Computed values

W at the Σ = 9 (221)[11̄0] symmetric tilt grain boundary in fcc Cu, substituted for Cu, areal solute concentration 2.61 atoms/nm²; r²SCAN; nearest-neighbour W–Cu spacing (minimum): 2.53 Å; Bader charge of the W solute: 0.57 e; grain boundary expansion relative to the clean boundary, measured along the boundary normal: 0.09 Å